Computed values

At the SevenNet-l3i5 (machine-learned potential) level, tetragonal CoIr₄ (space group I4/m) shows an average volume per atom of 13.9 Å³/atom.
According to LDA, orthorhombic NbZrCN (space group Pmm2) has a D(E) averaged from about 0.4 eV below to about 0.4 eV above E_F of 0.336 states/eV per atom.
According to r2SCAN, a sheet of PdSeO3 has an a-axis length of 6.584 angstrom, a unit-cell parameter b of 7.146 angstrom and a thickness d from the bottommost to the topmost atom of 4.380 angstrom.
According to HSE06, tetragonal W₂VGe₃Si₃ (space group I4mm) has a D(E) averaged from about 0.4 eV below to about 0.4 eV above E_F of 0.221 states/eV per atom.
According to WC, a neutral lithium interstitial (Liᵢ) in tetragonal CdBeSe₂ (space group I-42d) (32-atom cell, μ_i = μ_i(pure element)) (remark: doubtful: it includes the strain energy of another functional's geometry) has a ΔE_f of 0.63 eV.
According to PBEsol, the trigonal SnAuNiSb (11-20) surface (space group P3m1) (4.1 Å thick film) has a work function Φ of 4.27 eV.
At the r2SCAN level, a neutral Ta vacancy in TaNb4VN6 (space group R3) (48-atom cell) shows a D(E) averaged from about 0.4 eV below to about 0.4 eV above E_F of 0.274 states/eV per atom.
At the HSE12 level, a (11-20)-oriented film of IrCuS₂ (ca. 14 Å thick, in the ordered crystal's own setting, outermost Ir sites occupied by Rh) shows an E_vac − E_CBM of 4.67 eV.
According to GW (G0W0 from r2SCAN), In5GaTeSe5 (space group P3m1) has a computed maximum bandgap in the neighbourhood of the Fermi energy of 1.212 eV and a computed energy gap between occupied and unoccupied states of 1.212 eV.
At the r2SCAN level, a substitutional hafnium impurity at the titanium site (HfTi) in tetragonal TiBe₁₂ (1 out of 4) shows a D(E) averaged from about 0.4 eV below to about 0.4 eV above E_F of 0.184 states/eV per atom.
At the PBEsol level, tetragonal Cu₄PdPt₄ (space group I4/mmm) shows an elastic tensor component C33 of 288.6 GPa, an elastic tensor component C44 of 96.80 GPa, a Poisson's ratio from the Hill-averaged bulk and shear moduli of 0.355, a longitudinal acoustic velocity (polycrystalline average) of 4.515 km/s, an aggregate shear-wave velocity V_S of 2.141 km/s and a Debye characteristic temperature from elastic data of 301.2 K.
At the PBEsol level, HfGeO4 (space group P-421m) (remark: without LO-TO splitting) shows a top zone-centre optical mode of 803 cm-1.
According to r2SCAN+SOC, the tetragonal ZnW₄Ta₅ (101) surface (space group P4/mmm) (9.5 Å thick film) (remark: doubtful: it includes the strain energy of another functional's geometry) has a surface energy σ of 3.44 J/m2.
At the r2SCAN level, Na substituting for Ta in D022 TaAl3 (space group I4/mmm) (1 in 9) shows an a-axis length of 3.855 angstrom, a cell length c of 8.542 angstrom, an average distance from the dopant site to its 12 nearest neighbors of 2.868 angstrom and an atomic volume change ΔΩ/Ω_0 of 1.448 %.
At the PET-OMat-S (machine-learned potential) level, a substitutional gallium impurity at the boron site (GaB) (site 3 of 3) in tetragonal GdB₄ (space group P4/mbm) (1 out of 32) shows a substitution energy of 2.91 eV.
At the HSE06 level, Ti2CoNi2Si4 (space group P-3m1) shows a D(E) averaged from about 0.4 eV below to about 0.4 eV above E_F of 0.428 states/eV per atom.